DFT results

At the r²SCAN level, Ba substituting for K in KCuS [P63/mmc] (1 in 8) shows an a-axis lattice constant of 3.969 Å, a lattice constant c of 9.527 Å, a doped-site bond distance d<sub>avg</sub>, averaged over the 12 nearest neighbours of 3.296 Å and a volumetric strain based on volume per atom of 0.855 %.